Calculated properties

| Formula | Symmetry | System | Theory | Remark | Result |
|---|---|---|---|---|---|
| monoclinic HfO2 | - | S-for-O substitution, 3-coordinate O site, mean O–Hf bond length 2.08 Å, spin-only moments 0 μB (charge +2) and 1 μB (charge +1) | HISS | it has rearranged away from the named sites; a lower electronic state was found; one charge is never the lowest (negative U); such values missed their lab check | relaxation energy in charge state +2, from the equilibrium geometry of charge state +1 2.72 eV; Huang–Rhys factor for lattice relaxation after the charge-state change +1 → +2, evaluated in charge state +2 49; 1D effective phonon energy ħΩ, charge +2, +2/+1 CCD 54 meV; relaxation energy in charge state +1, from the equilibrium geometry of charge state +2 2.41 eV; Huang–Rhys factor for lattice relaxation after the charge-state change +2 → +1, evaluated in charge state +1 81; 1D effective phonon energy ħΩ, charge +1, +2/+1 CCD 27 meV |
| bixbyite In2O3 | - | Cr-for-In substitution, 6-fold O-coordinated In site, mean distance 2.18 Å, total magnetic moment 2 μB for q = +1 and 3 μB for q = 0, metastable configuration for q = +1 | HISS | such values missed their lab check | relaxation energy in charge state +1, from the equilibrium geometry of charge state 0 1.00 eV; Huang–Rhys factor for lattice relaxation after the charge-state change 0 → +1, evaluated in charge state +1 17; 1D effective phonon energy ħΩ, charge +1, +1/0 CCD 54 meV; relaxation energy in charge state 0, from the equilibrium geometry of charge state +1 1.06 eV; Huang–Rhys factor for lattice relaxation after the charge-state change +1 → 0, evaluated in charge state 0 19; 1D effective phonon energy ħΩ, charge 0, +1/0 CCD 51 meV |
| wurtzite GaN | - | interstitial Au atom, total spin moment of 0 μB in the +1 charge state and 1 μB in the 0 charge state, with a metastable structure in the +1 charge state | r2SCAN | from an extrapolated curve; such values missed their lab check | relaxation energy in charge state 0, from the equilibrium geometry of charge state +1 1.09 eV |
| β-Si3N4 | P63/m | Si on N's site, on the N site with 3 Si neighbours at a mean 1.73 Å, net spin 0 μB at charge +1 and 1 μB at charge 0 | HISS | one charge is never the lowest (negative U); such values missed their lab check | relaxation energy in charge state +1, from the equilibrium geometry of charge state 0 1.39 eV; Huang–Rhys factor for lattice relaxation after the charge-state change 0 → +1, evaluated in charge state +1 23; 1D effective phonon energy ħΩ, charge +1, +1/0 CCD 56 meV; relaxation energy in charge state 0, from the equilibrium geometry of charge state +1 1.53 eV; Huang–Rhys factor for lattice relaxation after the charge-state change +1 → 0, evaluated in charge state 0 44; 1D effective phonon energy ħΩ, charge 0, +1/0 CCD 31 meV |
| 4H-SiC | - | Ca-for-Si substitution, at a cubic (k) Si lattice site, total spin moment 2 μB in the 0 charge state and 1 μB in the -1 charge state | DD-r2SCAN | the spin is unsure; such values missed their lab check | relaxation energy in charge state 0, from the equilibrium geometry of charge state -1 0.41 eV; Huang–Rhys factor for lattice relaxation after the charge-state change -1 → 0, evaluated in charge state 0 7.3; 1D effective phonon energy ħΩ, charge 0, 0/-1 CCD 48 meV; relaxation energy in charge state -1, from the equilibrium geometry of charge state 0 0.43 eV; Huang–Rhys factor for lattice relaxation after the charge-state change 0 → -1, evaluated in charge state -1 7.5; 1D effective phonon energy ħΩ, charge -1, 0/-1 CCD 50 meV |
| beta-Ga2O3 | C2/m | vacancy of O next to a vacancy of O, on the O site with 3 Ga neighbours at a mean 1.91 Å and the O site with 4 Ga neighbours at a mean 2.01 Å, net spin 1 μB at charge +3 and 0 μB at charge +2, in a metastable form at charge +2 | r2SCAN | one charge is never the lowest (negative U); the pair isn't bound at some charges; such values missed their lab check | relaxation energy in charge state +3, from the equilibrium geometry of charge state +2 1.16 eV; Huang–Rhys factor for lattice relaxation after the charge-state change +2 → +3, evaluated in charge state +3 39; 1D effective phonon energy ħΩ, charge +3, +3/+2 CCD 24 meV; relaxation energy in charge state +2, from the equilibrium geometry of charge state +3 1.31 eV; Huang–Rhys factor for lattice relaxation after the charge-state change +3 → +2, evaluated in charge state +2 53; 1D effective phonon energy ħΩ, charge +2, +3/+2 CCD 21 meV |
| alpha-quartz SiO2 | - | Be-for-Si substitution, total magnetic moment 1 μB for q = +1 and 0 μB for q = 0 | HSE06 | the same atoms are lower as another defect; the spin is unsure; from an extrapolated curve; such values missed their lab check | relaxation energy in charge state +1, from the equilibrium geometry of charge state 0 1.04 eV; Huang–Rhys factor for lattice relaxation after the charge-state change 0 → +1, evaluated in charge state +1 26 |
| alpha-Al2O3 | R-3c | Br on O's site, net spin 0 μB at charge +1 and 1 μB at charge 0 | r2SCAN | one charge is never the lowest (negative U); one charge would lose its carrier to a band; from an extrapolated curve; such values missed their lab check | relaxation energy in charge state 0, from the equilibrium geometry of charge state +1 2.43 eV |
| diamond cubic Si | Fd-3m | S on Si's site next to a vacancy of Si, net spin 1 μB at charge +1 and 0 μB at charge 0 | HISS | the spin is unsure; such values missed their lab check | relaxation energy in charge state +1, from the equilibrium geometry of charge state 0 0.41 eV; Huang–Rhys factor for lattice relaxation after the charge-state change 0 → +1, evaluated in charge state +1 23; 1D effective phonon energy ħΩ, charge +1, +1/0 CCD 18 meV; relaxation energy in charge state 0, from the equilibrium geometry of charge state +1 0.25 eV; Huang–Rhys factor for lattice relaxation after the charge-state change +1 → 0, evaluated in charge state 0 17; 1D effective phonon energy ħΩ, charge 0, +1/0 CCD 15 meV |
| cubic diamond (C) | - | Hf at a substitutional site, total magnetic moment 0 μB for q = 0 and 1 μB for q = -1 | r2SCAN | one charge would lose its carrier to a band; such values missed their lab check | relaxation energy in charge state 0, from the equilibrium geometry of charge state -1 0.03 eV; Huang–Rhys factor for lattice relaxation after the charge-state change -1 → 0, evaluated in charge state 0 1.3; 1D effective phonon energy ħΩ, charge 0, 0/-1 CCD 19 meV; relaxation energy in charge state -1, from the equilibrium geometry of charge state 0 0.48 eV; Huang–Rhys factor for lattice relaxation after the charge-state change 0 → -1, evaluated in charge state -1 27; 1D effective phonon energy ħΩ, charge -1, 0/-1 CCD 18 meV |
| monoclinic ZnGaInO4 | P2/m | Pt-for-Ga substitution, ordered cation arrangement, net magnetization 0 μB (q = +1), 1 μB (q = 0) | DD-r2SCAN | a lower electronic state was found; such values missed their lab check | relaxation energy in charge state +1, from the equilibrium geometry of charge state 0 1.17 eV; Huang–Rhys factor for lattice relaxation after the charge-state change 0 → +1, evaluated in charge state +1 25; 1D effective phonon energy ħΩ, charge +1, +1/0 CCD 43 meV; relaxation energy in charge state 0, from the equilibrium geometry of charge state +1 1.19 eV; Huang–Rhys factor for lattice relaxation after the charge-state change +1 → 0, evaluated in charge state 0 29; 1D effective phonon energy ħΩ, charge 0, +1/0 CCD 36 meV |
| m-ZrO2 | - | Rh-for-Zr substitution, total magnetic moment 0 μB for q = -1 and 1 μB for q = -2 | HSE06 | one charge is never the lowest (negative U); such values missed their lab check | relaxation energy in charge state -1, from the equilibrium geometry of charge state -2 1.38 eV; Huang–Rhys factor for lattice relaxation after the charge-state change -2 → -1, evaluated in charge state -1 29; 1D effective phonon energy ħΩ, charge -1, -1/-2 CCD 42 meV; relaxation energy in charge state -2, from the equilibrium geometry of charge state -1 1.21 eV; Huang–Rhys factor for lattice relaxation after the charge-state change -1 → -2, evaluated in charge state -2 29; 1D effective phonon energy ħΩ, charge -2, -1/-2 CCD 36 meV |